First-principles data

NiMn2O4 (nickel manganite) in #43 / r2SCAN meta-GGA / ΔE_f -1.77 eV atom⁻¹
Ni3Mn4ThO12 in #204 / r2SCAN meta-GGA / ΔE_f -2.05 eV atom⁻¹
Fe2TiO5 in Cc / r²SCAN+U / ΔE_f -2.28 eV atom⁻¹ [observed: Fe2TiO5 (pseudobrookite, Cmcm): formation enthalpy = -1753.5 kJ/mol, or -2.2717 eV/atom (298 K)]
CeTa4B5 in #63 / DFT (PBE) / ΔE_f -0.72 eV atom⁻¹
Dy2MgSi2 in P4/mbm / r2SCAN meta-GGA / ΔE_f -0.79 eV atom⁻¹
Ni3In3Ga4 in #229 / r2SCAN meta-GGA / ΔE_f -0.23 eV atom⁻¹
Mn2O(PO4) in #15 / r²SCAN+U+rVV10 / ΔE_f -2.29 eV atom⁻¹
ZrVW in Imma / DFT (PBE) / ΔE_f -0.09 eV atom⁻¹
Co3TiO6 in #146 / r²SCAN+U / ΔE_f -1.76 eV atom⁻¹
PtTe2 in P-3m1 / DFT (PBE) / ΔE_f -0.39 eV atom⁻¹ [observed: formation enthalpy = -14 kcal/mol, or -0.202 eV/atom (298 K)]
Li5Cu3S4 in #156 / r²SCANh / ΔE_f -1.00 eV atom⁻¹
NiAs-type MgPo in P63/mmc / r²SCAN+rVV10 / ΔE_f -0.72 eV atom⁻¹
(NH4)2S4 in #5 / r²SCAN+rVV10 / ΔE_f -0.29 eV atom⁻¹ [observed: NH4S2 (phase not stated): formation enthalpy = -34.5 kcal/mol, or -0.214 eV/atom]
filled skutterudite ThOs4As12 / r2SCAN meta-GGA / ΔE_f -0.44 eV atom⁻¹
MgSnTeO6 in #149 / r2SCAN meta-GGA / ΔE_f -1.75 eV atom⁻¹
HfAuAl in #187, no spin / r2SCAN meta-GGA / ΔE_f -0.59 eV atom⁻¹
SrTi2O4 in #63 / r²SCAN+U / ΔE_f -3.21 eV atom⁻¹
Ba4Ge15Si8 in Pm-3n / r2SCAN meta-GGA / ΔE_f -0.15 eV atom⁻¹
Li2GaAlS4 in I-4 / DFT (PBE) / ΔE_f -1.17 eV atom⁻¹
KEuTa2O6 in #225 / r2SCAN meta-GGA / ΔE_f -3.05 eV atom⁻¹
KHgBO3 in #11 / r2SCAN meta-GGA / ΔE_f -1.71 eV atom⁻¹
ZrMnSiH in #129 / DFT (PBE) / ΔE_f -0.60 eV atom⁻¹
PrB2O4Cl in #2 / r2SCAN meta-GGA / ΔE_f -2.91 eV atom⁻¹
Sb2O3 in P42/nmc / DFT (PBE) / ΔE_f -1.24 eV atom⁻¹ [observed: Sb2O3 (β, cubic, Fd-3m): formation enthalpy = -721 kJ/mol]
RhPSe in #29 / r2SCAN meta-GGA / ΔE_f -0.76 eV atom⁻¹
tetragonal palladium(II) oxide / r2SCAN meta-GGA / ΔE_f -0.59 eV atom⁻¹ [observed: formation enthalpy = -26.8 kcal/mol (standard value)]
NaNi3B2 in #180 / r2SCAN meta-GGA / ΔE_f -0.20 eV atom⁻¹
Cs3Rh2Cl9 in #160 / DFT (PBE) / ΔE_f -1.31 eV atom⁻¹
Ca3CuSi5 in #189 / r2SCAN meta-GGA / ΔE_f -0.51 eV atom⁻¹
Ni4Al3Si in #229 / r2SCAN meta-GGA / ΔE_f -0.61 eV atom⁻¹
(SOCl2)2(Cl2) in #12 / r2SCAN meta-GGA / ΔE_f -0.53 eV atom⁻¹
VNiPt in Cmcm / r2SCAN meta-GGA / ΔE_f -0.41 eV atom⁻¹